Computed values

compound	space group	functional	remark	result
C₄H₁₄Cl₂N₂O	C2/c	r²SCAN+rVV10	elastically unstable	elastic constant (C11) 32.1 GPa; elastic constant (C12) 18.2 GPa; elastic constant (C13) 13.9 GPa; elastic constant (C22) 31.5 GPa; elastic constant (C23) 17.1 GPa; elastic constant (C33) 41.1 GPa
Ca₄SbAsI₂	P2/m	r²SCAN+rVV10 shifted to the HSE06 gap	-	refractive index at 589 nm (nearly perpendicular to the ab plane) 2.71; refractive index at 589 nm (along b) 2.85; refractive index at 589 nm (at 4° from a) 2.85
Ca(NH3)2Br2	C2/m	r²SCAN+rVV10 shifted to the HSE06 gap	-	refractive index at 589 nm (at 48° from a) 1.60; refractive index at 589 nm (along b) 1.65; refractive index at 589 nm (at 41° from c) 1.67
ScFe₅Ga₇	Imm2	r²SCAN	-	electrons per atom (filled shells, Ga 4p) 2.3; band centre from the Fermi level (filled shells, Ga 4p) -3.97 eV
Rb₂NbI₄Cl₂	C2/m	r²SCAN+rVV10	-	distance to the next valence band of its spin 0.74 eV
Mo₂NiPt₈	C2/m	r²SCAN	-	quadrupole coupling size (Ni) 20.7 MHz; highest NQR line (Ni) 11.2 MHz
C₁₉H₁₄Cl₂N₂O	P1̄	r²SCAN+rVV10	-	nearest neighbours (H–N) 1.01 Å; nearest neighbours (H–O) 1.06 Å; nearest neighbours (C–H) 1.08 Å; nearest neighbours (C–N) 1.31 Å; nearest neighbours (C–O) 1.33 Å; nearest neighbours (C–C) 1.38 Å
AgCdFeF6	P42nm	HSE06	-	calculated band gap 3.27 eV
Cs₂Cd(SeO₃)₂	R3̄m	r²SCAN	-	electron mass (in the ab plane) 0.51 m_e; electron mass (along c) 2.6 m_e
YScCu₂	P4/mmm	r²SCAN	-	field gradient Vzz (Cu) -1.88 ×10²¹ V/m²; field gradient's asymmetry (Cu) 0.94; quadrupole coupling size (Cu) 10.0 MHz; highest NQR line (Cu) 5.69 MHz
MnAl₂Ge	Cmcm	r²SCAN	-	energy of formation -0.09 eV/atom
C₂₈H₃₂B₂N₈O₂S₄U	P1̄	r²SCAN + SOC	-	r2SCAN gap with the coupling 1.39 eV
TlLa(SeO3)2	C2/c	HSE06	-	calculated least direct gap 4.93 eV; calculated band gap with spin-orbit coupling 4.81 eV; calculated least direct gap with spin-orbit coupling 4.83 eV
Fr3Rb(TeO3)2	P-3m1	r²SCAN+rVV10	-	field gradient Vzz (O) 10.6 ×10²¹ V/m²; field gradient's asymmetry (O) 0.15; quadrupole coupling size (O) 6.56 MHz; highest NQR line (O) 1.96 MHz
FeSe2F2	Cmmm	r²SCAN+rVV10	-	largest spin moment within a sphere 3.46 μB; mean spin splitting in the top 1 eV of filled states 0.041 eV; mean spin splitting in the bottom 1 eV of empty states 0.018 eV; largest spin polarisation of a current 6 %; best other order less best altermagnet 6.6 meV per magnetic atom
LiWCl₆	P1	r²SCAN+U+rVV10 shifted to the HSE06 gap	-	calculated onset above band gap 0.12 eV; onset of direct absorption at 10 per μm 2.57 eV; direct absorption at 589 nm 0.92 per μm; efficiency of an ideal solar cell 0.5 μm thick by direct absorption 21.2 %